Simulation summary

MnHfAs (Pnma) / r2SCAN / magnetic moment: 0.0 μB/atom
Hg(SCN)2 (C2/m) / r2SCAN+D4 / magnetic moment: 0.0 μB/atom
Hf3Ga (P63/mmc) / r2SCAN / magnetic moment: 0.0 μB/atom
Zn2CaNaGe2 (P-3m1) / r2SCAN / magnetic moment: 0.0 μB/atom
In4Hf3 (P4/mbm) / r2SCAN / magnetic moment: 0.0 μB/atom
TcAcN3 (Pm-3m) / r2SCAN+rVV10 / magnetic moment: 0.0 μB/atom
GaSiTe (R-3m) / r2SCAN+rVV10 / magnetic moment: 0.0 μB/atom
CoNi2BeSi2 (P-3m1) / r2SCAN / magnetic moment: 0.0 μB/atom
BiAuNa (P-6m2) / LDA / magnetic moment: 0.0 μB/atom
NiCeGe (F-43m) / r2SCAN / magnetic moment: 0.0 μB/atom
ThIrB4 (I4/mmm) / r2SCAN / magnetic moment: 0.0 μB/atom
La3BS6 (Cmc21) / r2SCAN / magnetic moment: 0.0 μB/atom
ZnLa2 (I4/mmm) / PBEsol / magnetic moment: 0.0 μB/atom
Sr2H2IBr (P4/nmm) / r2SCAN+rVV10 / magnetic moment: 0.0 μB/atom
Cd2RhPr (Fm-3m) / r2SCAN+rVV10 (remark: 4f moments left out) / magnetic moment: 0.0 μB/atom
VNaK2O4 (P21/m) / r2SCAN / magnetic moment: 0.0 μB/atom
BeK2Cs2P2 (R-3m) / r2SCAN+rVV10 / magnetic moment: 0.0 μB/atom
Li4Se (I41/amd) / r2SCAN / magnetic moment: 0.0 μB/atom
MoBr2F (C2/m) / rev-vdW-DF2 / magnetic moment: 0.0 μB/atom
Au3K3Sb2 (R-3m) / r2SCAN / magnetic moment: 0.0 μB/atom
chalcopyrite Ga2AsP (I-42d) / r2SCAN / magnetic moment: 0.0 μB/atom
Zn2LiNaP2 (P-3m1) / r2SCAN+rVV10 / magnetic moment: 0.0 μB/atom
K2BiH (Pnma) / r2SCAN / magnetic moment: 0.0 μB/atom
Sn2Pt3Nb2Sb (Imm2) / r2SCAN / magnetic moment: 0.0 μB/atom